{"formula": "interstitial H near the interface of Al2O3 on In-terminated InP(001)", "case": "1.7 Å into the InP from interface 2, the lower cation-terminated (001) face of InP against Al2O3, bonded to 1 P at charge +1, bonded to 1 P at charge -1", "xc": "HSE06 hybrid DFT", "remark": "one site in one model; one charge is only metastable; this method missed its lab check", "transition level above valence band of InP (+1/0) [eV]": 1.52, "transition level below conduction band of InP (+1/0) [eV]": -0.20, "transition level above valence band of amorphous Al2O3 (+1/0) [eV]": 2.81, "transition level below conduction band of amorphous Al2O3 (+1/0) [eV]": 2.62}